Calculated properties

Formula	Space group	Case	Method	Result	experiment
Ca3SnN	Pm-3m	-	DFT-r2SCAN	formation energy per atom -0.9 eV atom⁻¹	-
CaMgAsH	P3m1	-	DFT-r2SCAN	cell volume per atom 20 Å^3/atom	-
Sc3Ti4Ta3O20	Cmmm	-	DFT-r2SCAN	formation energy per atom -3.4 eV atom⁻¹	-
KAuI2	I4/mcm	-	r2SCAN+rVV10	mass density 5.37 g/cm3; energy of cohesion 2.73 eV atom⁻¹	-
portlandite Ca(OH)2	-	-	r2SCAN+rVV10	formation energy per atom -2.1 eV atom⁻¹	formation enthalpy = -986.09 kJ/mol, or -2.044 eV/atom (portlandite, 298 K)
SrTe2O6	P3	-	DFT-r2SCAN	computed E_gap 2.9 eV	-
BaPd3Zn2	P6/mmm	-	DFT-r2SCAN	bulk resistivity at room temperature 10 micro-ohm cm	-
Na2SrZnSb2	Pmc21	temperature: 300	DFT-r2SCAN	largest principal value of the r2SCAN BTE lattice thermal conductivity tensor at room temperature 0.78 W/mK; 300 K lattice thermal conductivity (LTC) in the lowest-κ direction from r2SCAN Boltzmann transport calculations 0.40 W/mK; κph anisotropy ratio (max/min, 300 K, r2SCAN-BTE) 1.97; average lattice thermal conductivity κL at room temperature without isotope scattering (Boltzmann transport equation, r2SCAN) 0.58 W/mK; average frequency-normalised phonon broadening at room temperature at the r2SCAN level 5.3 %; off-diagonal share of κ_lat at room temperature with the r2SCAN meta-GGA 31 %	-